Simulation summary

According to HISS, oxygen interstitial near the heterointerface of an amorphous HfO2 film on amorphous Al2O3 (in amorphous Al2O3, 0.3 Å from interface 2, coordinated by 2 Al and 1 Hf in charge state 0 and by 2 Al and 1 Hf in charge state -2) (remark: one site in one model; a metastable level in HSE06; the same calculation in HSE06 missed its lab check) has a thermodynamic charge-state transition energy (0/-1) measured from the valence band top of amorphous HfO2 of 3.20 eV.
At the HSE level, an O vacancy with Mg in place of Hf beside it near the interface of amorphous HfO2 on amorphous SiO2 (1.2 Å into the amorphous HfO2 from interface 1) (remark: one site in one model; a metastable level; the glass itself may hold the carrier; a nearby site is lower; a lower state of another sort isn't counted; this method missed its lab check) shows a thermodynamic charge-state transition energy (0/-1) measured from the valence band top of amorphous HfO2 of 5.26 eV.